Crystal & System & Theory & Remark & Smallest interatomic distance between non-bonded adsorbate O and surface Cl atoms [Å] \\
\hline
Si(OEt)4 adsorbed on Si0.5Ge0.5(100)-(2×1), with one Cl on each dimer atom & non-dissociative adsorption, θ = 0.82 nm⁻² & r²SCAN+rVV10 & one random arrangement of the alloy & 2.99 \\